Calculated properties

At the r²SCAN+D3(BJ) level, a S_{Cl} center (2-fold site) in monoclinic TaOCl2Br in C2/m, monoclinic (substituted fraction x = 1/12) shows a ΔE_sub of 2.4 eV. According to DFT-PBEsol, a Sn_{Sb} center in orthorhombic BiSbTe in Pnma, orthorhombic (substituted fraction x = 1/8) has a ΔE_sub of 0.2 eV.